First-principles data

Crystal; Symmetry; System; Theory; Remark; Average Fermi velocity [10⁵ m/s]
HfN2Zr; P-6m2, no. 187; (0001) biaxial strain, ε = -0.8%; DFT-PBE; doubtful; 4.903
MgPb; P-6m2; -; DFT-PBEsol; doubtful; 11.50
In3La; Pm-3m, no. 221; -; SCAN; doubtful; 6.308
AuTlTe2; I-4m2; -2.25% biaxial strain in the (001) plane; revPBE; -; 6.586
L12 Ni3Pt; Pm-3m; -; rVV10; doubtful; 2.283
CuNi; P-6m2, no. 187; -; DFT-PBE; doubtful; 3.974
hcp Mg; P63/mmc; at 2 GPa; DFT-PBE; doubtful; 9.128
titanium mononitride; P63/mmc, no. 194; -; DFT (LDA); doubtful; 3.839